DFT results

| crystal | symmetry | system | method | result |
|---|---|---|---|---|
| RaTiN2 | P4/nmm | - | r2SCAN+rVV10 | volumetric mass density 7.52 g/cc; decomposition energy (negative if stable) -100 meV atom⁻¹; crystal binding energy relative to isolated atoms 5.50 eV atom⁻¹ |
| Pt2GeSi | P21/c | - | r²SCAN | volumetric mass density 12.91 g/cc; decomposition energy (negative if stable) 7 meV atom⁻¹; crystal binding energy relative to isolated atoms 5.56 eV atom⁻¹; total density of states (TDOS) at EF 0.24 per eV per atom |
| Ca₃Ga₃Ge₃O₁₄ | P321, No. 150 | - | r²SCAN | volumetric mass density 4.49 g/cc; decomposition energy (negative if stable) 97 meV atom⁻¹; crystal binding energy relative to isolated atoms 5.16 eV atom⁻¹; total density of states (TDOS) at EF 0.32 per eV per atom |
| NbSbO₅ | Cc, No. 9 | - | r2SCAN+rVV10 | volumetric mass density 6.00 g/cc; decomposition energy (negative if stable) 6 meV atom⁻¹; crystal binding energy relative to isolated atoms 5.64 eV atom⁻¹ |
| HfMo₂O₈ | P-3m1, No. 164 | - | r2SCAN+rVV10 | volumetric mass density 4.91 g/cc; decomposition energy (negative if stable) 27 meV atom⁻¹; crystal binding energy relative to isolated atoms 6.32 eV atom⁻¹ |
| LiCuSi₂B₁₂ | P-1, No. 2 | - | r²SCAN | volumetric mass density 3.00 g/cc; decomposition energy (negative if stable) 29 meV atom⁻¹; crystal binding energy relative to isolated atoms 5.67 eV atom⁻¹ |
| CrAl2C2 | I-42d | no spin | r²SCAN | volumetric mass density 3.91 g/cc; crystal binding energy relative to isolated atoms 5.03 eV atom⁻¹; total density of states (TDOS) at EF 0.386 per eV per atom |
| K₁₅In₇Ir₈O₃₀ | Cm, No. 8 | - | r²SCAN | volumetric mass density 6.84 g/cc; decomposition energy (negative if stable) 78 meV atom⁻¹; crystal binding energy relative to isolated atoms 4.25 eV atom⁻¹ |
| NbPt₆V₃Te₃Se₉S₈ | P3, No. 143 | - | r²SCAN | volumetric mass density 6.63 g/cc; decomposition energy (negative if stable) 35 meV atom⁻¹; crystal binding energy relative to isolated atoms 4.26 eV atom⁻¹; total density of states (TDOS) at EF 0.10 per eV per atom |
| Zr₈Ru₇OsTe₈ | F-43m, No. 216 | - | r²SCAN | volumetric mass density 8.81 g/cc; decomposition energy (negative if stable) 24 meV atom⁻¹; crystal binding energy relative to isolated atoms 5.62 eV atom⁻¹ |
| Pd₂RhTe₃ | Pnma, No. 62 | - | r²SCAN | volumetric mass density 9.12 g/cc; decomposition energy (negative if stable) 68 meV atom⁻¹; crystal binding energy relative to isolated atoms 3.76 eV atom⁻¹; total density of states (TDOS) at EF 0.63 per eV per atom |
| ScGeS₃ | R-3, No. 148 | - | r²SCAN | volumetric mass density 3.13 g/cc; decomposition energy (negative if stable) 54 meV atom⁻¹; crystal binding energy relative to isolated atoms 4.56 eV atom⁻¹ |